First-principles data

When TbB2C2 in P4/mbm is calculated with r2SCAN, the terbium 5d density of states at the Fermi energy per eV per terbium atom is 0.51, the boron 2p density of states at the Fermi energy per eV per boron atom is 0.096 and the carbon 2p density of states at the Fermi energy per eV per carbon atom is 0.065.

When Mg6AgIn5 in Cmmm, no. 65 is calculated with r2SCAN, the silver 4d density of states at the Fermi energy per eV per silver atom is 0.046, the indium 5s density of states at the Fermi energy per eV per indium atom is 0.10 and the indium 5p density of states at the Fermi energy per eV per indium atom is 0.46.